Calculated properties

We ran transition-state theory with Eckart tunneling on r2SCAN-D4//ωB97X-D3(BJ) on the gas-phase protolysis Rh(acac)(cod) + HCOOH → Rh(HCOO)(cod) + Hacac (Hacac: acetylacetone (enol), acac: acetylacetonate, cod: 1,5-cyclooctadiene) (remark: the same calculation in ωB97M-V missed its lab check on rates; overstated, as the saddle lies below the reactants) and found that its log10 of the rate constant in cm³ molecule⁻¹ s⁻¹ (100 °C, high-pressure limit) is -14.1, its log10 of the rate constant in cm³ molecule⁻¹ s⁻¹ (200 °C, high-pressure limit) is -13.2, its log10 of the rate constant in cm³ molecule⁻¹ s⁻¹ (300 °C, high-pressure limit) is -13.3 and its log10 of the rate constant in cm³ molecule⁻¹ s⁻¹ (400 °C, high-pressure limit) is -13.5.

When the gas-phase protolysis Cu(acac)2 + HCOOH → Cu(HCOO)(acac) + Hacac (Hacac: acetylacetone (enol), acac: acetylacetonate) is calculated with transition-state theory with Eckart tunneling on ωB97M-V//ωB97X-D3(BJ) (remark: this method missed its lab check on rates; overstated, as the saddle lies below the reactants), the log10 of the rate constant in cm³ molecule⁻¹ s⁻¹ (100 °C, high-pressure limit) is -14.6, the log10 of the rate constant in cm³ molecule⁻¹ s⁻¹ (200 °C, high-pressure limit) is -14.6, the log10 of the rate constant in cm³ molecule⁻¹ s⁻¹ (300 °C, high-pressure limit) is -14.6 and the log10 of the rate constant in cm³ molecule⁻¹ s⁻¹ (400 °C, high-pressure limit) is -14.6.

We ran transition-state theory with Eckart tunneling on ωB97M-V//ωB97X-D3(BJ) on the gas-phase conversion of SiH2Cl2 to SiHCl2OCHO via protonolysis by HCOOH with release of H2 (remark: this method missed its lab check on rates) and found that its log10 of the rate constant in cm³ molecule⁻¹ s⁻¹ (100 °C, high-pressure limit) is -27.5, its log10 of the rate constant in cm³ molecule⁻¹ s⁻¹ (200 °C, high-pressure limit) is -24.9, its log10 of the rate constant in cm³ molecule⁻¹ s⁻¹ (300 °C, high-pressure limit) is -23.1 and its log10 of the rate constant in cm³ molecule⁻¹ s⁻¹ (400 °C, high-pressure limit) is -21.8.

When the gas-phase oxygen transfer CoCp(CO) + N2O → CoOCp(CO) + N2 is calculated with transition-state theory with Eckart tunneling on PW6B95-D3(BJ)//ωB97X-D3(BJ) (remark: the same calculation in ωB97M-V missed its lab check on rates; part of the path wasn't followed, so the barrier may be higher), the log10 of the rate constant in cm³ molecule⁻¹ s⁻¹ (100 °C, high-pressure limit) is -26.7, the log10 of the rate constant in cm³ molecule⁻¹ s⁻¹ (200 °C, high-pressure limit) is -23.9, the log10 of the rate constant in cm³ molecule⁻¹ s⁻¹ (300 °C, high-pressure limit) is -22.1 and the log10 of the rate constant in cm³ molecule⁻¹ s⁻¹ (400 °C, high-pressure limit) is -20.8.

When the gas-phase oxidative addition RhCl(CO) + CH3CH2I → Rh(C2H5)ClI(CO) is calculated with transition-state theory with Eckart tunneling on PW6B95-D3(BJ)//ωB97X-D3(BJ) (remark: the same calculation in ωB97M-V missed its lab check on rates; needs a change of spin, so may be far slower; overstated, as the saddle lies below the reactants; may be far slower at low pressure; backside and radical paths weren't searched), the log10 of the rate constant in cm³ molecule⁻¹ s⁻¹ (100 °C, singlet path, high-pressure limit) is -9.8, the log10 of the rate constant in cm³ molecule⁻¹ s⁻¹ (200 °C, singlet path, high-pressure limit) is -10.6, the log10 of the rate constant in cm³ molecule⁻¹ s⁻¹ (300 °C, singlet path, high-pressure limit) is -11.3 and the log10 of the rate constant in cm³ molecule⁻¹ s⁻¹ (400 °C, singlet path, high-pressure limit) is -11.8.

We ran transition-state theory with Eckart tunneling on r2SCAN-D4//ωB97X-D3(BJ) on the gas-phase protolysis Ni(tmeda)Cl2 + HCOOH → Ni(tmeda)(HCOO)Cl + HCl (tmeda: tetramethylethylenediamine) (remark: the same calculation in ωB97M-V missed its lab check on rates) and found that its log10 of the rate constant in cm³ molecule⁻¹ s⁻¹ (100 °C, high-pressure limit) is -15.9, its log10 of the rate constant in cm³ molecule⁻¹ s⁻¹ (200 °C, high-pressure limit) is -15.8, its log10 of the rate constant in cm³ molecule⁻¹ s⁻¹ (300 °C, high-pressure limit) is -15.6 and its log10 of the rate constant in cm³ molecule⁻¹ s⁻¹ (400 °C, high-pressure limit) is -15.5.

When the gas-phase conversion of ScCl3 to Sc(NH2NH)Cl2 via protonolysis by N2H4 with release of HCl is calculated with transition-state theory with Eckart tunneling on PW6B95-D3(BJ)//ωB97X-D3(BJ) (remark: the same calculation in ωB97M-V missed its lab check on rates; overstated, as the saddle lies below the reactants; the pair may be trapped as a complex), the log10 of the rate constant in cm³ molecule⁻¹ s⁻¹ (100 °C, high-pressure limit) is -13.1, the log10 of the rate constant in cm³ molecule⁻¹ s⁻¹ (200 °C, high-pressure limit) is -12.8, the log10 of the rate constant in cm³ molecule⁻¹ s⁻¹ (300 °C, high-pressure limit) is -12.8 and the log10 of the rate constant in cm³ molecule⁻¹ s⁻¹ (400 °C, high-pressure limit) is -12.8.

We ran transition-state theory with Eckart tunneling on r2SCAN-D4//ωB97X-D3(BJ) on the gas-phase protolysis Ir(acac)(CO)2 + HI → IrI(CO)2 + Hacac (Hacac: acetylacetone (enol), acac: acetylacetonate) (remark: the same calculation in ωB97M-V missed its lab check on rates) and found that its log10 of the rate constant in cm³ molecule⁻¹ s⁻¹ (100 °C, high-pressure limit) is -20.9, its log10 of the rate constant in cm³ molecule⁻¹ s⁻¹ (200 °C, high-pressure limit) is -19.3, its log10 of the rate constant in cm³ molecule⁻¹ s⁻¹ (300 °C, high-pressure limit) is -18.3 and its log10 of the rate constant in cm³ molecule⁻¹ s⁻¹ (400 °C, high-pressure limit) is -17.6.